Simulation summary

Compound, Space group, System, expt., Theory, Remark, Result
CaY2Sn, "P4/mmm, No. 123", -, -, PBEsol, -, incompressibility 48 GPa
Tb4FeCr3O12, P-1, -, -, HSE06, 4f levels left out, theoretical Eg (direct) 3.20 eV; theoretical electronic band gap Eg with SOC included 3.14 eV
Cs2SnBrCl5, "I4mm, No. 107", -, -, r2SCAN, -, average volume per atom 33 Å3/atom
(0001)-oriented 1T-tantalum carbosulfide surface, "P-3m1, No. 164", -, -, r2SCAN, -, specific surface energy 0.0 J/m²
HgSc2Se4, "Fd-3m, No. 227", "carriers: electrons, per-atom: 0.1", -, r2SCAN, -, r2SCAN-calculated critical temperature for superconductivity at an electron doping level of 0.1 per atom 0.6 K; superconducting Tc from an anisotropic r2SCAN calculation with 0.1 extra electrons/atom 1.4 K; r2SCAN λep at 0.1 e⁻/atom doping 0.41; logarithmic average phonon frequency ω_log at a doping of 0.1 electrons per atom in r2SCAN 13.5 meV
(10-13)-oriented CaAl3 surface, "P63/mmc, No. 194", -, -, r2SCAN, -, specific surface energy 0.9 J/m²
Pb3GeO4, "I-43m, No. 217", -, -, r2SCAN, -, ρ_calc 8.90 g/cc; decomposition energy ΔEd (compound minus competing phases) 305 meV/atom; D(EF) 0.32 per eV per atom
CaMoO3, Pnma, -, -, "r2SCAN+U, with HSE06's ε∞", -, highest zone-centre phonon wavenumber with the longitudinal-optical (LO) correction 782 cm⁻¹; greatest of the three principal refractive indices 2.64
ZnNiPdO4, P4122, "gap: HSE06, wavelength: 248, period: 100, width: 30, height: 150", -, "r2SCAN+U with the gap of HSE06, with independent particles", -, Re(ñ) of the film at 248 nm 2.49; extinction coefficient k of the film at 248 nm 1.33
Sc2TaCo3, "Cmmm, No. 65", -, -, r2SCAN, -, shear modulus G 81 GPa; Young modulus 204 GPa
GaAl3As4, I-42m, (211) surface, -, r2SCAN, -, specific surface energy 1.0 J/m²
Ta3Ru2, "C2/m, No. 12", -, -, r2SCAN, -, magnetization M 0.0 μB/atom
La4Ti2W7O27, "P321, No. 150", -, -, r2SCAN, -, shear modulus G 103 GPa; Young modulus 268 GPa
wurtzite beryllium oxide, -, -, "shear modulus = 161.8 GPa (bromellite, ultrasonic), Young's modulus = 380 GPa (ceramic, 298 K)", r2SCAN+rVV10, -, shear modulus G 167 GPa; Young modulus 403 GPa
Li2Sc2CO2, "R-3m, No. 166", -, -, HISS, -, theoretical electronic band gap at the HISS level 1.77 eV; theoretical HISS minimum direct gap minus fundamental gap 0.49 eV
TlNbSe3, "P21/c, No. 14", "temperature: 600, bands: hse06, carriers: electrons, doping: 19", -, perturbation theory (r2SCAN), -, high-frequency dielectric constant ε∞ used in the AMSET calculation 14.1
Mg3Ti4N7, "R3, No. 146", -, -, r2SCAN, -, formation enthalpy -1.6 eV/atom
Ti3Po2O10, "P-4m2, No. 115", -, -, HSE06, -, theoretical VBM–CBM gap 2.5 eV
Hf3Ti, "P-6m2, No. 187", -, -, r2SCAN, -, "square root of the Fermi-surface average of v_F² 3.00 10⁵ m/s; unscreened plasma frequency along a 2.76 eV; plasma frequency for light polarized along b 2.76 eV; ħω_p,c 2.86 eV"
GdLuO3, "C2, No. 5", -, -, r2SCAN, the magnetic order is undecided, magnetization M 0.0 μB/atom
Ta3NbN4, "P-6m2, No. 187", -, -, r2SCAN, -, formation enthalpy -1.3 eV/atom
Bi2NiO4, "P4/ncc, No. 130", "temperature: 600, bands: hse06, carriers: holes, doping: 19", -, "AMSET without the carriers' screening of phonons (r2SCAN's bands fitted to HSE06's, with spin-orbit coupling)", -, "thermoelectric power from AMSET for 10¹⁹ holes/cm³ at 600 K 559 μV/K; maximum p-type power factor at 600 K from AMSET 6.2 μW/(cm K²); p-type PF_max (AMSET, best axis, 600 K) 18.4 μW/(cm K²); ratio of the maximum p-type power factor along the best axis to the worst-axis power factor at the same carrier concentration (AMSET, 600 K) 116.8; p-type zT_max at 600 K for an assumed κ_lat 0.32"
AgGa2Si2As5, "P21, No. 4", -, -, r2SCAN, -, theoretical VBM–CBM gap 1.1 eV
(10-10)-oriented Cu7Ge2 surface, "P-62m, No. 189", -, -, PBEsol, -, workfunction 4.6 eV
(0 0 1)-oriented ZnIn2SnAs4 surface, "I-4, No. 82", -, -, r2SCAN+rVV10, may be polar, specific surface energy 1.0 J/m²
Ba3CoN3, "P63/m, No. 176", -, -, r2SCAN, -, formation enthalpy -0.6 eV/atom
Tl4TiSnO6, P21/m, -, -, r2SCAN+U, -, formation enthalpy -1.7 eV/atom
TlAu3Ga2O6, "P63/mcm, No. 193", -, -, r2SCAN, -, average volume per atom 13 Å3/atom
CaMgFe3Si3N8, "P-4, No. 81", -, -, r2SCAN, the magnetic order is undecided, maximum local moment m_max 3.29 μ_B; net magnetization 0.00 T; magnitude of the spin polarisation P at the Fermi energy 0.00 %; energy advantage of parallel spin alignment over the best alternative arrangement -261 meV per magnetic atom
CsHgZnF6, "P42/mmc, No. 131", -, -, r2SCAN, -, average volume per atom 17 Å3/atom
CdGa4ON4, R3m, -, -, r2SCANh, -, theoretical VBM–CBM gap 2.1 eV
magnesium indium sulfide, "Fd-3m, No. 227", carriers: electrons, -, HSE06, -, minimum eigenvalue of the electron effective mass tensor at the HSE06 level 0.40 m_0; HSE06 conduction-band effective mass in the heavy-mass direction 0.40 m_0; assured conduction-band density of states effective mass at the HSE06 level 0.69 m_0; HSE06 conduction-band complexity factor 2.3; assured n-type complexity factor calculated with the HSE06 hybrid functional 2.3; minimum vertical separation between the two lowest conduction bands near the CBM (HSE06) 0.01 eV